Computed values

[MACE-MPA-0 (machine-learned potential)] SmMnGe in P4/nmm, no. 129: formation energy per atom = -0.51 eV/atom